Task: estimate the HSE06 ΔSCF on r2SCAN+rVV10 geometries result for a C atom (in C6H15InN; bonded to 3 H and In) of reacted (3-dimethylaminopropyl)dimethylindium (split into C6H15InN (on O) and CH3 (on In)) on bare amorphous InGaZnO4 (coverage 0.86 per nm²) (remark: not checked against measurements; one small patch, and a learned potential made the glass; other products may be lower).
Answer: core-level C 1s binding-energy shift (relative to C bonded to 3 H and In in gaseous InMe2(dmp)) 0.93 eV

Task: estimate the optB88-vdW//rev-vdW-DF2 result for the reaction MoO2Br2(g) + 3/2 HCHO(g) → Mo(s) + 3/2 CO2(g) + 2 HBr(g) + 1/2 H2O(g) (remark: this method missed its lab check, putting depositions too far uphill).
Answer: reaction energy from total electronic energies 0.39 eV, free energy change of the reaction at 200 °C, 1 bar of each gas -0.46 eV, free energy change of the reaction at 300 °C, 1 bar of each gas -0.62 eV and free energy change of the reaction at 400 °C, 1 bar of each gas -0.78 eV

Task: estimate the r2SCAN+rVV10 result for the reaction Br* + H* → HBr(g) (recombinative desorption) at two neighbouring rebonded atoms at a step's foot (Si-Br and Ge-H) on rebonded SB step model of otherwise clean Si(001)-(2 × 1) (surface supercell of 4.73 nm²) (remark: this method missed its lab check on barriers; a structure isn't fully relaxed; no saddle was found; the steps were kept buckled, though a level form with spins is lower in some methods).
Answer: ΔE‡ 2.68 eV

Task: estimate the harmonic transition-state theory on optB88-vdW//rev-vdW-DF2 result for splitting of Ti(NH3)I4* into TiI4* + NH3* on the mixed nitrogen/titanium-terminated TiN(100) surface (remark: the same calculation in rev-vdW-DF2 missed its lab check on barriers; no saddle, and the path may rise further).
Answer: base-10 logarithm of the forward reaction rate constant in s⁻¹ at 200 °C -4.5, base-10 logarithm of the forward reaction rate constant in s⁻¹ at 300 °C -1.1 and base-10 logarithm of the forward reaction rate constant in s⁻¹ at 400 °C 1.3

Task: estimate the PBEsol on HSE06 geometries result for N on O's site next to interstitial H in rutile GeO2 [P42/mnm] (charge +1, spin 1/2, about Cs symmetry, nucleus: Ge with 5 O at 1.87 to 1.89 Å and 1 N at 1.95 Å, 1.95 Å from the atom with the most spin).
Answer: nuclear quadrupole coupling constant CQ of ⁷³Ge -14.7 MHz and spin-up minus spin-down electron count in the atom's Voronoi cell -0.006 electrons

Q: What does PBEsol + defect scattering theory give for off-center F on W's site in W [Im-3m] (remark: spin-orbit coupling would change it)?
A: The residual resistivity per atomic percent in the dilute limit is 14.4 μΩ cm per at.%.

Task: estimate the RPBE result for a silicon self-interstitial (Si_i) in vanadium disilicide (VSi2) [No. 180] (remark: not checked against measurements).
Answer: effective defect formation energy in the stoichiometric compound at 300 °C 4.33 eV

Q: What does r2SCAN-D4//ωB97X-D3(BJ) give for the dissociative attachment process e + IrO2Br2 → Br + IrO2Br⁻ in the gas phase (remark: not checked against measurements)?
A: The thermodynamic threshold energy at 0 K is -1.23 eV.

Q: What does PBEsol give for perovskite SrHfO3 ((001) film at +3% biaxial strain, space group Pnma) (remark: not checked against measurements)?
A: The lowest Γ-point optical phonon frequency (20-atom cell, no LO-TO splitting) is 64 1/cm and the highest long-wavelength optical phonon frequency (20-atom cell, no longitudinal-transverse splitting) is 783 1/cm.

Task: estimate the PBEsol ΔSCF on r2SCAN+rVV10 geometries result for a Cl atom (in Cl3MoO; bonded to Mo, and to Ru of the surface) of the adsorbed product of the step MoOCl4 → MoOCl3* + Cl* on bare Ru(0001) (coverage 0.99 per nm²) (remark: not checked against measurements; the product may have lower forms).
Answer: Cl 2p3/2 binding energy shift relative to Cl bonded to Mo in gas-phase MoOCl4 (work function of the adsorbate-free surface added) -1.64 eV

Q: What does r2SCAN on r2SCAN+rVV10 geometries give for an N atom (in N2; bonded to N, and to Ta of the surface) of reacted N2O (split into N2 (on Ta) and O (on Ta)) on TaN(100) (cubic, clean, distorted) (surface coverage 0.65 nm⁻²) (remark: the thin slab distorts; the surface is metastable, as it has a lower form; other products may be lower)?
A: The ground-state QTAIM charge of N is -0.54 e, the atoms-in-molecules (AIM) charge on N with the core vacancy present and its charge counted is -0.88 e and the adsorbate's uptake of Bader electrons in response to core ionisation (overstates the charge transfer) is 1.06.

Task: estimate the HSE06 result for H-decorated O vacancy near the interface of amorphous SiO2 on amorphous InGaZnO4 (in the amorphous InGaZnO4, 0.8 Å away from interface 1) (remark: one site in one model; a lower structure may be missing; the passivant doesn't stay bonded at the defect; includes a wider rearrangement of the stack; not checked against measurements).
Answer: binding energy Eb referenced to an isolated H atom, positive for a bound state, for the Fermi level at the valence band maximum of amorphous InGaZnO4 5.74 eV, binding energy Eb referenced to an isolated H atom, positive for a bound state, for the Fermi level at the middle of the amorphous InGaZnO4 band gap 4.43 eV and H binding energy with EF at the conduction band edge of a-InGaZnO4 (free-atom reference, positive = bound) 3.12 eV

Q: What does PBEsol give for Zr5CuSb3 [P63/mcm] (r2SCAN structure)?
A: The Sharvin conductance per unit area through the (0001) plane is 0.484 ×10¹⁵ S/m², the Sharvin conductance per unit area through the (10-10) plane is 0.200 ×10¹⁵ S/m², the Sharvin conductance per unit area through the (11-20) plane is 0.204 ×10¹⁵ S/m² and the Sharvin conductance per unit area through the (10-11) plane is 0.408 ×10¹⁵ S/m².

Q: What does r2SCAN+rVV10//rev-vdW-DF2 give for C6H6 adsorbed on Si-terminated C54-TiSi2(111) precovered with 18.4 Si per nm² (1.36 nm² cell) (remark: the same calculation in rev-vdW-DF2 missed its lab check on clean surfaces; the surface itself rearranges; the layer rearranges into a lower form than its reference; an adsorbed state may be short-lived; the layer is metastable)?
A: The adsorption energy ΔE_ads (exothermic negative) is -0.81 eV.

Task: estimate the r2SCAN+rVV10 result for Mo adatom, Se side, on free-standing monolayer Janus 2H-MoSSe (remark: the same atoms are lower as another defect; such values missed their lab check).
Answer: ε(1+/0) − Ev 0.72 eV, Ec − ε(1+/0) 0.94 eV and (+1/0) transition level referenced to vacuum -5.16 eV

Q: What does harmonic transition-state theory on RPBE//rev-vdW-DF2 give for the reaction CH2CHO* → CH2CO* + H* on Ir(111)?
A: The base-10 logarithm of the forward reaction rate constant in s⁻¹ at 200 °C is 11.5, the base-10 logarithm of the forward reaction rate constant in s⁻¹ at 300 °C is 11.7, the base-10 logarithm of the forward reaction rate constant in s⁻¹ at 400 °C is 11.9 and the 300 °C reverse rate constant per site at unit coverages, log10(k/s⁻¹) is 8.2.